[DFT-LDA] ScInAl2N4 (P2/m): calculated band gap = 1.77 eV
[HSE06@PBE] SnGeTe2 (Cm): calculated band gap = 0.46 eV
[DFT (PBEsol)] Cd2MgO6Zn3 (#1): calculated band gap = 0.47 eV
[PBEsol+D3(BJ)] BiCaFS2 (#129): calculated band gap = 0.69 eV